With HSE06 on r2SCAN geometries, we obtain for an O atom (bonded to 1 In, 1 Ga and 2 Zn; to 1 In, 1 Ga and 1 Zn without the defect; 3.96 Å from the defect) at interstitial H (charge -1; as H on metal; nearest metals Ga at 1.6 Å, Zn at 2.1 Å, Ga at 2.6 Å, Zn at 2.7 Å and Ga at 3.1 Å) in amorphous In-Ga-Zn-O (In:Ga:Zn = 1:1:2) (remark: such values missed their lab check; a learned potential made the glass; usually not the lowest form at this charge) a quadrupole coupling C_Q of ¹⁷O of -3.15 MHz.

With ωB97M-V//ωB97X-D3(BJ), we obtain for the gas-phase dissociation Zr(NEt2)2⁻ → Zr(NEt2)⁻ + NEt2 (remark: not checked against measurements) a dissociation energy at 0 K of 3.69 eV.

Calculations on the reaction aniline → NHPh* + H* (by N-H scission, opening one of the surface's Si-O bonds) on α-cristobalite SiO2(101) slab terminated with OCH3 at 4.9 groups/nm² (1.63 nm² supercell, gas pressure 10 Pa) with transition-state theory on ωB97M-V//r2SCAN+rVV10 (remark: r2SCAN+rVV10 missed its lab check on sticking probabilities; the product can fall back, so it assumes a further step that takes 1 s; with estimated vibrations) yield a log10 of the net rate per site in s⁻¹, ignoring competing reactions (150 °C) of -24.7, a log10 of the net rate per site in s⁻¹, ignoring competing reactions (250 °C) of -22.9, a log10 of the net rate per site in s⁻¹, ignoring competing reactions (350 °C) of -21.7 and a log10 of the net rate per site in s⁻¹, ignoring competing reactions (450 °C) of -20.8.

Calculations on the band of the torsion of OH bonded to Ga (the higher in wavenumber of 2 such; 2 modes per cell) on hydroxylated (010) face of β-phase Ga2O3 with singly coordinated OH at 5.8 nm⁻² and bridging OH at 5.8 nm⁻² (A_cell = 1.4 nm²) with rev-vdW-DF2 (remark: not checked against measurements) yield an infrared intensity (per cell, field normal to the surface) of 10 km/mol.

With DFT-PBEsol, we obtain for Hf0.5Zr0.5O2 in the polar orthorhombic Pca2_1 structure with La replacing 6.25% and Ge replacing 3.12% of the cations, charge-balanced by vacancies on 1.56% of the O sites (no applied stress, one quasirandom Zr15Hf14La2GeO63 supercell, single-domain homogeneous reversal by way of the T phase (P4_2/nmc)) (remark: the same calculation in r2SCAN+rVV10 missed its lab check; includes an atom's hop to another site; real films switch at far lower fields) an intrinsic coercive field from the path's steepest slope (forward) of 17.4 MV/cm and an intrinsic coercive field from the path's steepest slope (backward) of 6.4 MV/cm.

Calculations on TS(Co(CO)3 + H2 → CoH2(CO)3, gas-phase oxidative addition) (doublet path, step 2 of 2) with ωB97X-D3(BJ) yield a magnitude of the imaginary frequency of 464 cm-1, a total Hirshfeld charge on the first reactant's atoms of 0.14 e and a net spin population on the first reactant's atoms of 0.98.

With RPBE, we obtain for Br2 on Ir(111) bearing a (2×2) quarter layer of O at fcc sites (adsorbed as the whole molecule, 0.98 per square nanometre) (remark: not checked against measurements; at best metastable, as a reacted form is lower in r2SCAN+rVV10) an adsorption energy (negative if bound) of -0.48 eV.

With PBEsol ΔSCF on r2SCAN+rVV10 geometries, we obtain for a surface Hf atom (bonded to 6 O, and to Ru of the adsorbate; 1.6 Å below the adsorbate-free surface's top heavy atom) beside the adsorbed product of the step O-H* + Ru(EtCp)(dmpd) → O-Ru(EtCp)* + Hdmpd (dmpd = 2,4-dimethylpentadienyl) on hydroxylated monoclinic HfO2 (-111) facet with 2.3 terminal OH and 2.3 μ-OH groups per nm² (adsorption density 0.76 nm⁻²) (remark: its lab check passed, but had no case like this; the product may have lower forms; less sure for a transition metal in a compound) a core-level Hf 4f7/2 binding-energy shift (relative to the substrate's own line) of -0.31 eV.

Calculations on the gas-phase EI fragmentation BBr2(SH) + e⁻ → [BBr(SH)]⁺ + Br + 2e⁻ with ωB97M-V//ωB97X-D3(BJ) (remark: not checked against measurements) yield a thermochemical threshold energy at 0 K of 11.22 eV.

Calculations on an O atom (bonded to 2 Ga and 1 Zn; 3.75 Å from the defect) at interstitial H (charge +1; as a hydroxyl; nearest metals Ga at 2.4 Å, Zn at 2.6 Å, Ga at 2.6 Å, Ga at 3.1 Å and Zn at 3.1 Å) in amorphous InGaZnO4 with DFT-r2SCAN (remark: such values missed their lab check; a learned potential made the glass; the sign means little, as η is near 1) yield a quadrupole coupling C_Q of ¹⁷O of -3.77 MHz and a field-gradient asymmetry η of 1.

With RPBE, we obtain for Cu_2/(2×2)-O/Ru(0001) (θ_O = 0.25 ML, O at hcp sites) (minimum-energy configuration found, non-reacted with the surface) (remark: the same calculation in r2SCAN+rVV10 missed its lab check) a binding energy per atom against isolated adatoms (positive if bound) of 0.06 eV, an energy to detach one atom as an isolated adatom of 0.12 eV, an energy per atom relative to the bulk metal of 0.67 eV and a binding energy per atom against free atoms (positive if bound) of 2.37 eV.

Calculations on aluminum on the titanium site in tetragonal strontium titanate (I4/mcm, tetragonal) (charge +1, spin 1, about C1 symmetry, nucleus: Al with 6 O at 1.87 to 1.94 Å, part of the defect, 1.94 Å from the atom with the most spin) with DFT-HSE06 (remark: some of the distortion may be the host's own; the isotropic part lacks core polarization) yield a principal ²⁷Al hyperfine value (smallest in size) of -17.9 MHz, a principal ²⁷Al hyperfine value (middle in size) of -17.9 MHz and a principal ²⁷Al hyperfine value (largest in size) of -18.9 MHz.

With rev-vdW-DF2, we obtain for the loss of one F atom from adsorbed Ti(NH)F3 to the N/Ti-terminated TiN(100) surface, leaving Ti(NH)F2* and F* (remark: this method puts whole depositions too far uphill) a reaction energy (each species adsorbed separately) of 0.83 eV.

With r2SCAN+rVV10, we obtain for single Ti atom on suspended single-layer 1T-TiS2 with one V_S in the top face (remark: this method missed its lab check; a lower state that displaces an atom of the sheet isn't counted) a binding energy (at its deepest site, against the free atom, positive if bound) of 4.99 eV, an energy relative to bulk Ti (at its deepest site) of -0.12 eV and an energy relative to an adatom on the pristine sheet (at its deepest site) of 0.46 eV.

Calculations on a C atom (bonded to 2 H and 2 C; one of 2 alike) of gaseous tricarbonyl(1,3-cyclohexadiene)ruthenium (Ru(chd)(CO)3) (isolated, in vacuum) with PBEsol ΔSCF on r2SCAN+rVV10 geometries (remark: its lab check passed, but lacked some of these elements) yield a core-level C 1s binding energy (from the vacuum level, calibrated to one measured line) of 290.66 eV and a core-level C 1s binding-energy shift (relative to C bonded to 4 H in gaseous CH4) of -0.18 eV.

Calculations on the band of the Si-H stretch of SiH bonded to Ge and two Si (one mode per cell) at the reacting site before the step SiH2Cl* → SiH* + HCl(g) (at two bonded surface atoms (Ge-SiH2Cl and Ge-H)) on otherwise H-covered Si(110) (1.3 nm² cell) with DFT-PBEsol (remark: not checked against measurements; rough, from few k-points) yield an infrared intensity (per cell, summed over both in-plane directions) of 57 km/mol.

With ωB97M-V//r2SCAN+rVV10, we obtain for the etch step *GaCl2 + HF(g) → *GaCl2-F + H (on 1 N) (HF splitting its H-F bond) on GaN(0001), with three Cl for every four top Ga atoms (A = 1.05 nm² per surface cell) (remark: not checked against measurements; a barrierless path may exist; a higher saddle may lie on the way; other bonds change too; the polar slab has an unscreened field; the product isn't quite the equation's; the saddle covers only a later part of the step; the saddle covers only part of the step) a reverse barrier of 0.66 eV.

With r2SCAN+rVV10, we obtain for the reaction O-H* + MoOCl4 → O-MoOCl3* + HCl at a full inhibitor layer of aniline (bound by aniline + OH* → C6H6N* + H2O; 4.5 per nm²) on amorphous Al2O3 with 7.2 OH per nm² (1.11 nm² cell) (remark: not checked against measurements; from a constrained structure, not a true saddle; one patch of a glass that a learned potential made; the adsorbed precursor is ionized, so this holds only at about one per cell; the slab has a lower form) an activation barrier (from the adsorbed state) of 3.22 eV.

Calculations on the product complex of the gas-phase ligand exchange InCp + Al(CH3)3 → In(CH3) + Al(CH3)2Cp (in the singlet electronic state) with r2SCAN-D4//ωB97X-D3(BJ) (remark: not checked against measurements) yield an enthalpy at 298 K relative to the separated reactants of 47.2 kJ/mol.

With scalar-relativistic r2SCAN, we obtain for an isolated neutral Li–I atom pair (lowest state identified, spin-unrestricted SCF) a net number of unpaired spins (1.5 Å apart) of 0.00, a net number of unpaired spins (1.6 Å apart) of 0.00, a net number of unpaired spins (1.8 Å apart) of 0.00 and a net number of unpaired spins (2 Å apart) of 0.00.

With harmonic transition-state theory on r2SCAN+rVV10//rev-vdW-DF2, we obtain for the reaction SiFI3* → SiI3* + F* on Si-terminated NiSi2(111) (remark: the same calculation in rev-vdW-DF2 missed its lab check on barriers; the path may rise further; only an estimate, as no saddle converged) a log10 of the forward rate constant in s⁻¹ (200 °C) of 7.7, a log10 of the forward rate constant in s⁻¹ (300 °C) of 8.6, a log10 of the forward rate constant in s⁻¹ (400 °C) of 9.2, a log10 of the backward rate constant in s⁻¹ (300 °C, per site at unit coverages) of -2.1 and a log10 of the reaction probability per collision from the gas (300 °C) of -3.3.

Calculations on an O atom (neighbours Zn at 1.95 Å (which has 4 O), Zn at 2.00 Å (4 O), Zn at 2.02 Å (4 O), Zn at 2.12 Å (3 O); 3.7 Å from the defect) at an O vacancy (charge 0; the missing O was bonded to 2 In and 2 Zn; nearest metals In at 1.4 Å, Zn at 2.1 Å, In at 2.7 Å, Zn at 3.2 Å and Zn at 3.3 Å) in amorphous In-Zn oxide (In:Zn = 1:3) with LAK with a full core hole on r2SCAN geometries (remark: such values missed their lab check; a learned potential made the glass; includes a lasting rearrangement of the glass) yield a shift of the onset of the O K-edge absorption (relative to the same atom without the defect) of -0.06 eV and a shift of the centroid of the O K-edge absorption (relative to the same atom without the defect) of -0.16 eV.

Calculations on hafnium on the aluminum site in ordered In0.125Al0.875N (Cm, monoclinic) (alloy with ordered site occupancy, 4b crystallographic site with 4 adjacent nitrogen atoms, 1.89 Å away on average) with DFT-HSE06 (remark: a lower state may be missing; this method missed its lab check on levels) yield an emission width at 300 K (hole capture at charge 0) of 0.65 eV.

Calculations on gaseous OsO2F2 (name: difluorodioxoosmium) with ωB97M-V//ωB97X-D3(BJ) (remark: not checked against measurements) yield a vertical ionization energy of 11.06 eV, an adiabatic ionization energy of 10.61 eV, a vertical electron affinity of 2.31 eV, an adiabatic electron affinity of 3.03 eV and an anion vertical detachment energy of 4.11 eV.

Calculations on CH3CHCHC(CH3)O adspecies on the Al termination of RuAl(100) with r2SCAN+rVV10//rev-vdW-DF2 (remark: the same calculation in rev-vdW-DF2 missed its lab check) yield an adsorption energy (negative if bound) of -2.69 eV and a formation energy (against CH4(g), H2O(g) and H2(g)) of 3.39 eV.

Calculations on the AsF3 + O⁺ + 2e⁻ channel in the electron ionization of gas-phase AsOF3 with PBE0-D3(BJ)//ωB97X-D3(BJ) (remark: not checked against measurements) yield a thermochemical threshold energy at 0 K of 16.50 eV.

With PBE0-D3(BJ)//ωB97X-D3(BJ), we obtain for gaseous GaH2(NEtMe) (name: (ethylmethylamido)dihydridogallium) (remark: not checked against measurements; the ion is at best metastable) an adiabatic electron affinity of 0.04 eV and an anion vertical detachment energy of 0.77 eV.

Calculations on Ag at the Σ7 (321)[-111] symmetric tilt grain boundary in fcc Cu (one solute atom per 0.96 nm²) with DFT-PBEsol (remark: only its sign in r2SCAN was checked against measurements) yield a Rice-Wang change in the work of separation per solute atom (negative if embrittling) (solute at its most stable site on either fracture surface) of -0.22 eV.

With r2SCAN+rVV10, we obtain for the reaction Ru(C6H6)(chd) → Ru(C6H6)* + chd (Ru(C6H6)(chd) = (benzene)(1,3-cyclohexadiene)ruthenium) at a full inhibitor layer of acetylacetone (enol) (bound by Hacac + NH2* → C5H7O2* + NH3; 3.4 per nm²), less one molecule per cell, on a-Si3N4 with an areal density of 4.3 per nm² for NH2 and 4.3 per nm² for NH (slab cell with a surface area of 1.16 nm²) (remark: not checked against measurements; a spectator ligand has slipped on or left its metal; its edge-sharing tetrahedra may be unusually reactive; one patch of a glass that a learned potential made; the slab has a lower form) a reaction energy (from the separated reactants to the separated products) of 2.98 eV.

With PBE0-D3(BJ)//ωB97X-D3(BJ), we obtain for the gas-phase dissociative electron attachment e⁻ + CoCl2(tmeda) → CoCl2⁻ + tmeda (tmeda: tetramethylethylenediamine) (remark: not checked against measurements) a thermochemical threshold energy at 0 K of -0.17 eV.

Calculations on PdBi (P6_3/mmc, hexagonal) with DFT-r2SCAN (remark: not checked against measurements) yield a ballistic conductance per area (across the (0001) plane) of 0.699 ×10¹⁵ S/m², a ballistic conductance per area (across the (10-10) plane) of 0.737 ×10¹⁵ S/m², a ballistic conductance per area (across the (11-20) plane) of 0.763 ×10¹⁵ S/m², a ballistic conductance per area (across the (10-11) plane) of 0.718 ×10¹⁵ S/m² and a ballistic conductance per area (mean over all planes) of 0.716 ×10¹⁵ S/m².

With LDA + Landauer transport, we obtain for a symmetric Σ5 [001] tilt grain boundary on the (310) plane of CsCl-type NiAl containing Ti in place of Ni (boundary loaded with 1.29 solute atoms per nm²) (remark: the same calculation in r2SCAN missed its lab check on pure metals' clean boundaries; what a magnetic solute adds depends strongly on the functional; the functionals differ on the solute's moment; may not be converged; its magnetic state is unsure) a specific resistance added to the clean boundary's of 0.401 fΩ m², a specific resistance of 0.950 fΩ m², a mean electron reflection probability of 48.9 % and a Landauer conductance per area of 0.5149 ×10¹⁵ S/m².